Calculated properties

rock-salt InN (space group Fm-3m), (110) surface, 8.2 Å film by DFT (PBE) → density of states within about 0.2 eV of the Fermi energy 0.273 states/eV per atom
(100)-oriented orthorhombic TiMo surface (space group Cmmm, orthorhombic), 7.9 Å slab by r2SCAN meta-GGA → density of states within about 0.2 eV of the Fermi energy 1.234 states/eV per atom
Sn (space group Fm-3m), (111) surface, 5.6 Å film by r2SCAN meta-GGA → density of states within about 0.2 eV of the Fermi energy 0.348 states/eV per atom
(111)-oriented cubic NiAg3 surface (space group Pm-3m, cubic), 11.3 Å slab by DFT (PBE) (remark: doubtful) → density of states within about 0.2 eV of the Fermi energy 0.530 states/eV per atom